Computed values

With DFT-r2SCAN, we obtain for Fe5Ni7 (C2/m, monoclinic) a shear modulus of 67 GPa and a Young's modulus of 179 GPa. Calculations on antiperovskite Mn3PdN (Pm-3m) with DFT-r2SCAN yield a shear modulus of 77 GPa and a Young's modulus of 193 GPa. Calculations on Mn2CoAl2B2 (Cmmm) with DFT-r2SCAN yield a shear modulus of 137 GPa and a Young's modulus of 313 GPa. With DFT-r2SCAN, we obtain for ErMnO3 (Pnma, orthorhombic) a shear modulus of 82 GPa and a Young's modulus of 214 GPa. Calculations on ZnAl2GeN4 (I-42m, tetragonal) with DFT-r2SCAN yield a shear modulus of 117 GPa and a Young's modulus of 294 GPa. Calculations on Ag2HgSiTe4 (I-42m, tetragonal) with DFT-r2SCAN yield a shear modulus of 14 GPa and a Young's modulus of 39 GPa. With DFT-r2SCAN, we obtain for Sc2TiN3 (P-3m1, trigonal) a shear modulus of 186 GPa and a Young's modulus of 444 GPa. With DFT-r2SCAN, we obtain for YNi2 (Fd-3m) a shear modulus of 51 GPa and a Young's modulus of 135 GPa. With r2SCAN+U, we obtain for CuMn2(PO4)2 (P21/c) a shear modulus of 37 GPa and a Young's modulus of 98 GPa. Calculations on Ba2MgTeO6 (Fm-3m) with DFT-r2SCAN yield a shear modulus of 80 GPa and a Young's modulus of 198 GPa. With DFT-r2SCAN, we obtain for Ti3MoRh (I4mm, tetragonal) a shear modulus of 37 GPa and a Young's modulus of 103 GPa. With DFT-r2SCAN, we obtain for LiMgAlH6 (R3, rhombohedral) a shear modulus of 33 GPa and a Young's modulus of 78 GPa. Calculations on CaV4O9 (P4/n, tetragonal) with r2SCAN+U yield a shear modulus of 47 GPa and a Young's modulus of 113 GPa. Calculations on Ba3Pd7B2 (R-3m, rhombohedral) with DFT-r2SCAN yield a shear modulus of 33 GPa and a Young's modulus of 88 GPa. Calculations on Li4TaO4 (I4/m, tetragonal) with DFT-r2SCAN yield a shear modulus of 43 GPa and a Young's modulus of 111 GPa. Calculations on Cs2B6H6 (Fm-3m, cubic) with DFT-r2SCAN yield a shear modulus of 5 GPa and a Young's modulus of 14 GPa. Calculations on Ca4Ga3Ge (Pmm2) with DFT-r2SCAN yield a shear modulus of 29.8 GPa and a Young's modulus of 73 GPa. Calculations on Sr2TcO4 (I4/mmm) with DFT-r2SCAN yield a shear modulus of 77 GPa and a Young's modulus of 196 GPa. Calculations on Zr2Ni3Ga5 (Cmc21, orthorhombic) with DFT-r2SCAN yield a shear modulus of 65 GPa and a Young's modulus of 168 GPa. With DFT-r2SCAN, we obtain for senarmontite (Sb2O3) a shear modulus of 14 GPa and a Young's modulus of 33 GPa. With r2SCAN+rVV10, we obtain for elpasolite Cs2LiLaBr6 (Fm-3m, cubic) a shear modulus of 11 GPa and a Young's modulus of 27 GPa. Calculations on SrCuF4 (I4/mcm, tetragonal) with r2SCAN+U yield a shear modulus of 27 GPa and a Young's modulus of 73 GPa. Calculations on MoRu7 (P-6m2, hexagonal) with DFT-r2SCAN yield a shear modulus of 196 GPa and a Young's modulus of 490 GPa. Calculations on LiCdBO3 (P-1) with DFT-r2SCAN yield a shear modulus of 35 GPa and a Young's modulus of 92 GPa. Calculations on Mn4Al11 (P-1, triclinic) with DFT-r2SCAN yield a shear modulus of 79 GPa and a Young's modulus of 185 GPa. With r2SCAN+rVV10, we obtain for Rb3Ag3Sb2 (R-3m) a shear modulus of 10 GPa and a Young's modulus of 26 GPa. Calculations on CdVO3 (Pnma, orthorhombic) with r2SCAN+U yield a shear modulus of 34 GPa and a Young's modulus of 92 GPa. Calculations on Y12Co6Cu (Im-3) with DFT-r2SCAN yield a shear modulus of 25 GPa and a Young's modulus of 64 GPa. With r2SCAN+U, we obtain for scheelite-type SrCrO4 a shear modulus of 32 GPa and a Young's modulus of 85 GPa. With r2SCAN+rVV10, we obtain for ordered Cs0.5Li0.5Cl (P4/nmm, tetragonal) a shear modulus of 9 GPa and a Young's modulus of 24 GPa. With r2SCAN+U, we obtain for Mg2V4O9 (C2/c) a shear modulus of 87.2 GPa and a Young's modulus of 226 GPa. Calculations on MnFeAl (P63/mmc, hexagonal) with DFT-r2SCAN yield a shear modulus of 90 GPa and a Young's modulus of 221 GPa.